DFT results

In<sub>4</sub>PdLa (Cmcm, orthorhombic), (110) surface, film thickness 13.2 Å by r²SCAN+rVV10 → surface energy 1.1 J/m²
GaB<sub>2</sub>P<sub>3</sub> (Imm2, orthorhombic), (100) surface, film thickness 5.1 Å by r²SCAN+SOC (remark: doubtful: it includes the strain energy of another functional's geometry) → surface energy 1.3 J/m²
CoAs<sub>2</sub>O<sub>6</sub> (P-31m, trigonal), (10-11) surface, film thickness 12.1 Å by SevenNet-l3i5 (machine-learned potential) (remark: not the ground state) → surface energy 0.7 J/m²
Al<sub>3</sub>RhRu<sub>3</sub>Ti (P4mm, tetragonal), (110) surface, film thickness 10.6 Å by SevenNet-0 (machine-learned potential) → surface energy 2.0 J/m²
TlCs<sub>2</sub>As (P2<sub>1</sub>/m, monoclinic), (010) surface, film thickness 5.0 Å by PBEsol → surface energy 0.2 J/m²
MnCo3 (P-6m2), (11-20) surface, 7.3 Å film by MEAM (force field) → surface energy 1.9 J/m²
BaAsF (Cmcm, orthorhombic), (110) surface, film thickness 8.5 Å by PET-MAD-S 1.6 (machine-learned potential) → surface energy 0.6 J/m²
InAu (P6<sub>3</sub>/mmc, hexagonal), (10-10) surface, film thickness 3.7 Å by LDA (remark: doubtful: it includes the strain energy of another functional's geometry) → surface energy 0.9 J/m²